Computed values

a (111) slab in vacuum with 5 cation layers cut from bulk rhombohedral HfO₂ (space group R3) (indexed on a 5.1 × 5.1 × 5.1 Å cell, at -1.5% biaxial strain, bare, faces named by its polarization as cut) was studied in one-shot HSE06 on r2SCAN+rVV10 orbitals and geometries (remark: not checked against measurements; the film left that phase as it relaxed, and what it became depends on the search; the k-mesh can miss a band edge), where its ionisation energy (polarization's positive face) equals 8.14 eV, its ionisation energy (polarization's negative face) equals 8.14 eV, its electron affinity (polarization's positive face) equals 2.11 eV, its electron affinity (polarization's negative face) equals 2.11 eV and its theoretical band gap (counting any surface states) equals 6.03 eV. a substrate-free Hf₀.₅Zr₀.₅O₂ film 6 cation layers thick, cut parallel to the (1̄01) plane of the monoclinic P21/c crystal (Hf and Zr alternating from plane to plane, clean and uncapped) was studied in one-shot HSE06 on r2SCAN+rVV10 orbitals and geometries (remark: not checked against measurements; the k-mesh can miss a band edge), where its ionisation energy (mean of both faces) equals 7.54 eV, its electron affinity (mean of both faces) equals 1.72 eV and its theoretical band gap (counting any surface states) equals 5.82 eV.